Calculated properties

compound, space group, case, functional, remark, result, experiment
orthorhombic InSbSe3, Cmc2_1, -, HSE06+D3, -, calculated energy band gap 0.79 eV, "InSbSe3 (α, orthorhombic): band gap = 1.1 eV"
Ge2S2SeTe, Pm, +0.5% biaxial strain in the (100) plane, HSE06+D3(BJ), -, DOS near E_F (about ±0.2 eV) 0.204 states/eV per atom, -
hexagonal NbC2, P6/mmm, -, MS2, -, DOS near E_F (about ±0.2 eV) 0.439 states/eV per atom; average band velocity magnitude at E_F 8.197 10⁵ m/s, -
cubic ZnNaCs2F6, Fm-3m, -, PET-MAD-S 1.6 (machine-learned potential), -, bulk modulus B 39 GPa, -
tetragonal CuTa2Ti, P4mm, -, GGA-PBEsol, -, DOS near E_F (about ±0.2 eV) 0.951 states/eV per atom; average band velocity magnitude at E_F 3.632 10⁵ m/s, -
ZrHgS2, R-3m, -, B3PW91, -, calculated energy band gap 1.03 eV, -
orthorhombic SnIn2ZnSb4, Fmm2, -, HSEsol, -, 50th-percentile optical transition energy 3.082 eV, -
tetragonal Bi2Sc2Rb2Te, I4/mmm, -, optPBE-vdW, -, formation enthalpy -0.65 eV/atom, -
tetragonal ordered Hf0.75Ti0.25O2, I-42m, -, HSE, doubtful: the cell is unstable against strain in DFT, C11 401.9 GPa; C12 206.7 GPa; C13 98.73 GPa; C33 329.6 GPa; C44 5.05 GPa, -
triclinic C10H16O5, P1, pressurized to 1 GPa, HSE06+D3(BJ), -, calculated minimum direct band gap 7.401 eV, -
TaMnIr6, P4/mmm, -, mBEEF, -, total magnetic moment per atom 0.39 μ_B/atom, -
orthorhombic Al2GaAu2, Cmc2_1, -, r²SCAN, -, minimum optical phonon frequency ω_min at the Γ point (imaginary modes negative) -33.10 1/cm, -
orthorhombic NiCo2Rh, Pmm2, -, MACE-MPA-0 (machine-learned potential), -, Hill-averaged shear modulus G_H 99.78 GPa; VRH Young's modulus 259.9 GPa; Poisson's ratio (Voigt–Reuss–Hill average) 0.302; v_L (polycrystal) 6.013 km/s; polycrystalline shear wave velocity 3.201 km/s; Debye temperature from elastic constants 466.2 K, -
orthorhombic Al2CuCo2Ti, Amm2, -, r²SCAN, -, DOS near E_F (about ±0.2 eV) 0.471 states/eV per atom, -
Au4Ga3Bi3, P3m1, +1% biaxial strain in the (0001) plane, r²SCAN, -, average volume per atom 23.7 Å3/atom, -
triclinic Na2BaGeSSe3, P1, -, PET-OMAD-S (machine-learned potential), -, formation enthalpy -1.12 eV/atom, -
monoclinic V2NiSe6, C2/m, in the unit cell of NiNb2Se6, optPBE-vdW, -, DOS near E_F (about ±0.2 eV) 0.309 states/eV per atom, -
cubic H8As2ClF, F-43m, -, HSE, -, calculated minimum direct band gap 6.193 eV, -
orthorhombic C2H10N2O5, P2_12_12, pressurized to 4 GPa, rVV10, without LO-TO splitting, highest optical phonon frequency at Γ 3200 1/cm, -
PtNi3Cu2, P-3m1, -, EAM (force field), without LO-TO splitting, highest optical phonon frequency at Γ 297 1/cm, -
Al5P4Sb, R3m, -, WC, doubtful: it includes the strain energy of another functional's geometry, formation enthalpy -0.46 eV/atom, -
hexagonal Ag2Si3, P6_3/mmc, in the unit cell of Ag2Ge3, GGA-PBEsol, -, DOS near E_F (about ±0.2 eV) 0.395 states/eV per atom, -
rhombohedral ordered PbS0.5Te0.5, R-3m, -, r²SCAN, -, average volume per atom 30.5 Å3/atom, -
rhombohedral CaPb2B6O12, R-3, -, rev-vdW-DF2, -, hole effective mass m_h* harmonically averaged over directions 1.552 m_0, -
Lu6PtIn2, P-62m, -, PET-OMat-S (machine-learned potential), -, C44 35.41 GPa; Poisson's ratio (Voigt–Reuss–Hill average) 0.321; v_L (polycrystal) 2.912 km/s; polycrystalline shear wave velocity 1.496 km/s; Debye temperature from elastic constants 168.1 K, -
tetragonal Bi2Sc2Rb2S, I4/mmm, -, rVV10, -, formation enthalpy -1.00 eV/atom, -
monoclinic CoZrTiSi2, C2/m, -, r²SCAN, -, "⟨d_NN⟩ (Ti site, 10-fold coordination) 2.717 Å", -
orthorhombic Ru7NiV2Si6, Fmm2, "-2.25% biaxial strain parallel to (001), zero out-of-plane strain", r²SCAN, -, DOS near E_F (about ±0.4 eV) 0.456 states/eV per atom; E_strain 26.83 meV atom⁻¹; average of the two in-plane principal stresses (tension taken as positive) -15.87 GPa, -
trigonal V2ZrSe4Te2, P3m1, spins antiparallel between neighbouring (10-10) planes, HSE, -, largest atomic spin magnetic moment 1.658 Bohr magnetons, -
MoPb2S4Se2, P-3m1, -, PET-MAD-S 1.6 (machine-learned potential), doubtful: it includes the strain energy of another functional's geometry, formation enthalpy -0.14 eV/atom, -
CS2, Cmce, -2.4% biaxial strain in the (001) plane, HSE06+D3, -, strong-absorption onset (α = 10 μm⁻¹) 4.337 eV; reflectance at 589 nm 11.49 %; refractive index at 589 nm 2.026; optical extinction coefficient at a wavelength of 589 nm 0.000; refractive index at 193 nm 0.068; optical extinction coefficient at a wavelength of 193 nm 0.597, -
monoclinic Sb7PS12, Pm, -, HSE06+D3, -, average volume per atom 24.2 Å3/atom, -